{"compound": "e + CClBrI2 → I + CClBrI+ + 2e (dissociative ionization, gas phase)", "method": "B2GP-PLYP-D3(BJ)//ωB97X-D3(BJ)", "remark": "this method's mean absolute error is over its lab check's limit", "minimum energy thermochemically required for the reaction at 0 K [eV]": 9.32}
{"compound": "electron-induced dipolar dissociation of gaseous MoF2Cl3 into Cl⁻ and MoF2Cl2⁺", "method": "B2GP-PLYP-D3(BJ)//ωB97X-D3(BJ)", "remark": "not checked against measurements", "minimum energy thermochemically required for the reaction at 0 K [eV]": 7.80}
{"compound": "gas-phase dissociative electron attachment e⁻ + SiEt2Cl → SiEtCl + C2H5⁻", "method": "B2GP-PLYP-D3(BJ)//ωB97X-D3(BJ)", "remark": "not checked against measurements", "minimum energy thermochemically required for the reaction at 0 K [eV]": 2.58}
{"compound": "the gas-phase dissociative ionization e⁻ + SiF3(OPh) → SiF3⁺ + OPh + 2 e⁻", "method": "r²SCAN-D4//ωB97X-D3(BJ)", "remark": "not checked against measurements", "minimum energy thermochemically required for the reaction at 0 K [eV]": 13.51}
{"compound": "gas-phase dissociative ionization e⁻ + InH2(OSiMe3) → InH(OSiMe3) + H⁺ + 2 e⁻", "method": "r²SCAN-D4//ωB97X-D3(BJ)", "remark": "not checked against measurements", "minimum energy thermochemically required for the reaction at 0 K [eV]": 16.39}
{"compound": "reaction AlCl2(OH)(g) + e⁻ → AlCl(OH)(g) + Cl⁻(g)", "method": "PBE0-D3(BJ)//ωB97X-D3(BJ)", "remark": "not checked against measurements", "minimum energy thermochemically required for the reaction at 0 K [eV]": 1.36}
{"compound": "gas-phase dissociative ionization e⁻ + SiMe2(tBu) → SiMe(tBu) + CH3⁺ + 2 e⁻", "method": "ωB97M-V//ωB97X-D3(BJ)", "remark": "not checked against measurements", "minimum energy thermochemically required for the reaction at 0 K [eV]": 12.37}
{"compound": "the gas-phase dissociative ionization e⁻ + AlBr3(py) → AlBr3 + pyridine⁺ + 2 e⁻", "system": "py: pyridine", "method": "r²SCAN-D4//ωB97X-D3(BJ)", "remark": "not checked against measurements", "minimum energy thermochemically required for the reaction at 0 K [eV]": 10.53}